Computed values

HSE06 hybrid DFT run on AlSn2Zr5 [C2/c], point defect V_{Al}⁰, simulation box of 32 atoms finished: DOS within ~0.4 eV of EF = 0.782 states/eV per atom
r2SCAN meta-GGA run on AsSTh [P4/nmm], (101) surface plane, 14.3 Å slab finished: mean nearest-neighbour (NN) spacing = 2.825 angstrom, slab thickness between the outermost nuclei = 13.38 angstrom, separation of the closest pair of atoms = 2.577 angstrom